{"formula": "gaseous InF2Cl", "case": "name: chlorodifluoroindium", "xc": "ωB97M-V//ωB97X-D3(BJ)", "remark": "not checked against measurements", "vertical ionisation energy (VIE) [eV]": 12.54, "adiabatic ionisation energy [eV]": 11.73, "vertical first electron affinity [eV]": 1.23, "adiabatic EA [eV]": 2.44, "E(neutral) − E(anion) at the anion's equilibrium geometry [eV]": 3.52}
{"formula": "gaseous SnMe3(OMe)", "case": "name: methoxotrimethyltin", "xc": "r²SCAN-D4//ωB97X-D3(BJ)", "remark": "not checked against measurements", "vertical ionisation energy (VIE) [eV]": 8.63, "adiabatic ionisation energy [eV]": 8.31}
{"formula": "gaseous Sn(OEt)", "case": "name: ethoxotin", "xc": "PBE0-D3(BJ)//ωB97X-D3(BJ)", "remark": "not checked against measurements", "vertical ionisation energy (VIE) [eV]": 6.70, "adiabatic ionisation energy [eV]": 6.38, "vertical first electron affinity [eV]": 0.85, "adiabatic EA [eV]": 1.01, "E(neutral) − E(anion) at the anion's equilibrium geometry [eV]": 1.10}
{"formula": "gaseous HfCl3(OPh)", "case": "name: trichloro(phenoxo)hafnium", "xc": "B2GP-PLYP-D3(BJ)//ωB97X-D3(BJ)", "remark": "not checked against measurements", "vertical ionisation energy (VIE) [eV]": 8.98, "adiabatic ionisation energy [eV]": 8.59, "vertical first electron affinity [eV]": -0.06, "adiabatic EA [eV]": 0.85, "E(neutral) − E(anion) at the anion's equilibrium geometry [eV]": 2.20}
{"formula": "gaseous As(tBu)", "case": "name: (tert-butyl)arsenic", "xc": "r²SCAN-D4//ωB97X-D3(BJ)", "remark": "not checked against measurements", "vertical ionisation energy (VIE) [eV]": 8.46, "IE_ad (rearranged cation structure) [eV]": 7.79, "vertical first electron affinity [eV]": 0.80, "adiabatic EA [eV]": 0.90, "E(neutral) − E(anion) at the anion's equilibrium geometry [eV]": 0.89}
{"formula": "gaseous ZnMe(NMe2)", "case": "name: (dimethylamido)(methyl)zinc", "xc": "r²SCAN-D4//ωB97X-D3(BJ)", "remark": "not checked against measurements", "vertical ionisation energy (VIE) [eV]": 7.33}
{"formula": "gaseous SiH3(CH2tBu)", "case": "name: (neopentyl)silane", "xc": "B2GP-PLYP-D3(BJ)//ωB97X-D3(BJ)", "remark": "not checked against measurements", "vertical ionisation energy (VIE) [eV]": 10.39, "adiabatic ionisation energy [eV]": 9.38}
{"formula": "gaseous Ta(NEtMe)", "case": "name: (ethylmethylamido)tantalum", "xc": "PBE0-D3(BJ)//ωB97X-D3(BJ)", "remark": "not checked against measurements; not a one-electron transition, so may not be a spectrum's first strong band", "vertical ionisation energy (VIE) [eV]": 6.37}
{"formula": "gaseous SeO2(OH)", "case": "name: hydroxodioxoselenium", "xc": "CCSD(T)//ωB97X-D3(BJ)", "remark": "not checked against measurements", "vertical ionisation energy (VIE) [eV]": 11.29, "adiabatic ionisation energy [eV]": 10.21, "vertical first electron affinity [eV]": 3.47, "adiabatic EA [eV]": 3.96, "E(neutral) − E(anion) at the anion's equilibrium geometry [eV]": 4.25}
{"formula": "gaseous SiH2(NMe2)2", "case": "name: bis(dimethylamino)silane", "xc": "CCSD(T)//ωB97X-D3(BJ)", "remark": "not checked against measurements", "vertical ionisation energy (VIE) [eV]": 8.37, "adiabatic ionisation energy [eV]": 7.69}
{"formula": "gaseous ReO(OH)", "case": "name: hydroxooxorhenium", "xc": "PBE0-D3(BJ)//ωB97X-D3(BJ)", "remark": "not checked against measurements", "vertical ionisation energy (VIE) [eV]": 8.37, "adiabatic ionisation energy [eV]": 8.31, "vertical first electron affinity [eV]": 1.43, "adiabatic EA [eV]": 1.63, "E(neutral) − E(anion) at the anion's equilibrium geometry [eV]": 1.92}
{"formula": "gaseous RhH(PF3)", "case": "name: hydrido(trifluorophosphine)rhodium", "xc": "ωB97M-V//ωB97X-D3(BJ)", "remark": "not checked against measurements", "vertical ionisation energy (VIE) [eV]": 8.21, "adiabatic ionisation energy [eV]": 7.89, "vertical first electron affinity [eV]": 0.54, "adiabatic EA [eV]": 1.49, "E(neutral) − E(anion) at the anion's equilibrium geometry [eV]": 2.67}
{"formula": "gaseous GaCl2Br", "case": "name: bromodichlorogallium", "xc": "ωB97M-V//ωB97X-D3(BJ)", "vertical ionisation energy (VIE) [eV]": 11.25}
{"formula": "gaseous Ge(OMe)3", "case": "name: trimethoxogermanium", "xc": "ωB97M-V//ωB97X-D3(BJ)", "remark": "not checked against measurements", "vertical ionisation energy (VIE) [eV]": 8.31, "adiabatic ionisation energy [eV]": 7.09, "vertical first electron affinity [eV]": 1.58, "adiabatic EA [eV]": 2.61, "E(neutral) − E(anion) at the anion's equilibrium geometry [eV]": 3.37}
{"formula": "gaseous BH3(PMe3)", "case": "name: trihydrido(trimethylphosphine)boron", "xc": "PBE0-D3(BJ)//ωB97X-D3(BJ)", "remark": "not checked against measurements", "vertical ionisation energy (VIE) [eV]": 9.77, "adiabatic ionisation energy [eV]": 8.55}
{"formula": "gaseous SeH(CF3)", "case": "name: hydrido(trifluoromethyl)selenium", "xc": "CCSD(T)//ωB97X-D3(BJ)", "vertical ionisation energy (VIE) [eV]": 10.27}
{"formula": "gaseous BiCl2", "case": "name: bismuth dichloride", "xc": "PBE0-D3(BJ)//ωB97X-D3(BJ)", "remark": "not checked against measurements", "vertical ionisation energy (VIE) [eV]": 8.41, "adiabatic ionisation energy [eV]": 8.34, "vertical first electron affinity [eV]": 1.92, "adiabatic EA [eV]": 2.37, "E(neutral) − E(anion) at the anion's equilibrium geometry [eV]": 3.39}
{"formula": "gaseous OsOCl2", "case": "name: dichlorooxoosmium", "xc": "B2GP-PLYP-D3(BJ)//ωB97X-D3(BJ)", "remark": "not checked against measurements", "vertical ionisation energy (VIE) [eV]": 9.19, "adiabatic ionisation energy [eV]": 9.10, "vertical first electron affinity [eV]": 1.90, "adiabatic EA [eV]": 2.26, "E(neutral) − E(anion) at the anion's equilibrium geometry [eV]": 2.46}
{"formula": "gaseous RuS3", "case": "name: ruthenium trisulfide", "xc": "PBE0-D3(BJ)//ωB97X-D3(BJ)", "remark": "not checked against measurements", "vertical ionisation energy (VIE) [eV]": 9.37, "vertical first electron affinity [eV]": 2.92}
{"formula": "gaseous ZrCpBr3", "case": "name: tribromo(cyclopentadienyl)zirconium", "xc": "r²SCAN-D4//ωB97X-D3(BJ)", "remark": "not checked against measurements", "vertical ionisation energy (VIE) [eV]": 9.04, "adiabatic ionisation energy [eV]": 8.88, "vertical first electron affinity [eV]": 0.83, "adiabatic EA [eV]": 1.32, "E(neutral) − E(anion) at the anion's equilibrium geometry [eV]": 1.54}
{"formula": "gaseous SiCl(OH)3", "case": "name: chlorotrihydroxysilane", "xc": "CCSD(T)//ωB97X-D3(BJ)", "remark": "not checked against measurements", "vertical ionisation energy (VIE) [eV]": 11.92, "adiabatic ionisation energy [eV]": 11.16}
{"formula": "gaseous AlMe(O2CH)", "case": "name: (formato)(methyl)aluminium", "xc": "ωB97M-V//ωB97X-D3(BJ)", "remark": "not checked against measurements", "vertical ionisation energy (VIE) [eV]": 7.19, "adiabatic ionisation energy [eV]": 6.15, "vertical first electron affinity [eV]": 0.60, "adiabatic electron affinity (anion optimises to a rearranged structure) [eV]": 1.21, "VDE of the rearranged anion [eV]": 2.15}
{"formula": "gaseous Ir(CO)(N2)", "case": "name: carbonyl(dinitrogen)iridium", "xc": "ωB97M-V//ωB97X-D3(BJ)", "remark": "not checked against measurements", "vertical ionisation energy (VIE) [eV]": 8.22, "adiabatic ionisation energy [eV]": 8.13}
{"formula": "gaseous SeF", "case": "name: selenium monofluoride", "xc": "PBE0-D3(BJ)//ωB97X-D3(BJ)", "remark": "not checked against measurements", "vertical ionisation energy (VIE) [eV]": 9.87, "adiabatic ionisation energy [eV]": 9.77, "vertical first electron affinity [eV]": 2.04, "E(neutral) − E(anion) at the anion's equilibrium geometry [eV]": 2.29}
{"formula": "gaseous Rh(CO)(N2)", "case": "name: carbonyl(dinitrogen)rhodium", "xc": "B2GP-PLYP-D3(BJ)//ωB97X-D3(BJ)", "remark": "not checked against measurements", "vertical ionisation energy (VIE) [eV]": 7.92, "adiabatic ionisation energy [eV]": 7.87, "vertical first electron affinity [eV]": 1.69, "adiabatic EA [eV]": 2.06, "E(neutral) − E(anion) at the anion's equilibrium geometry [eV]": 2.39}
{"formula": "gaseous Si(iPr)Cl3", "case": "name: trichloro(isopropyl)silane", "xc": "ωB97M-V//ωB97X-D3(BJ)", "remark": "not checked against measurements", "vertical ionisation energy (VIE) [eV]": 10.71, "adiabatic ionisation energy [eV]": 9.72, "E(neutral) − E(anion) at the anion's equilibrium geometry [eV]": 2.38}
{"formula": "gaseous Co(SiH3)(CO)2", "case": "name: dicarbonyl(silyl)cobalt", "xc": "PBE0-D3(BJ)//ωB97X-D3(BJ)", "remark": "not checked against measurements; a ground state's spin is unsure", "vertical ionisation energy (VIE) [eV]": 8.24, "IE_ad (rearranged cation structure) [eV]": 7.17, "vertical first electron affinity [eV]": 1.25, "adiabatic EA [eV]": 1.90}
{"formula": "gaseous ReO2Me", "case": "name: methyldioxorhenium", "xc": "PBE0-D3(BJ)//ωB97X-D3(BJ)", "vertical ionisation energy (VIE) [eV]": 9.15}
{"formula": "gaseous AsHMe", "case": "name: hydrido(methyl)arsenic", "xc": "PBE0-D3(BJ)//ωB97X-D3(BJ)", "remark": "not checked against measurements", "vertical ionisation energy (VIE) [eV]": 8.64, "vertical first electron affinity [eV]": 0.77, "adiabatic EA [eV]": 0.83, "E(neutral) − E(anion) at the anion's equilibrium geometry [eV]": 0.83}
{"formula": "gaseous ZnEt(NHMe)", "case": "name: ethyl(methylamido)zinc", "xc": "B2GP-PLYP-D3(BJ)//ωB97X-D3(BJ)", "remark": "not checked against measurements", "vertical ionisation energy (VIE) [eV]": 7.99, "adiabatic ionisation energy [eV]": 7.75}
{"formula": "gaseous IrMe3", "case": "name: trimethyliridium", "xc": "ωB97M-V//ωB97X-D3(BJ)", "remark": "not checked against measurements", "vertical ionisation energy (VIE) [eV]": 7.53, "adiabatic ionisation energy [eV]": 7.51, "adiabatic EA [eV]": 0.59}
{"formula": "gaseous HfFCl3", "case": "name: trichlorofluorohafnium", "xc": "B2GP-PLYP-D3(BJ)//ωB97X-D3(BJ)", "remark": "not checked against measurements", "vertical ionisation energy (VIE) [eV]": 11.92, "adiabatic ionisation energy [eV]": 11.50, "vertical first electron affinity [eV]": 0.11, "adiabatic EA [eV]": 0.94, "E(neutral) − E(anion) at the anion's equilibrium geometry [eV]": 2.29}